Computed values

Formula  Case  Theory  Remark  Harmonic frequency [cm-1]
(101) surface of α-cristobalite SiO2 with 4.9 Q³ silanols/nm²  band of the Si-O stretch of OH bonded to Hf and Si (one mode per cell) at the reacting site after the step O-HfCl3* + MeOH → O-HfCl2(OMe)* + HCl (earlier: HfCl4 binds at O-H and loses Cl as HCl), lateral cell size 1.6 nm²  GGA-PBEsol  such values missed their lab check in r2SCAN+rVV10; the product may have lower forms  816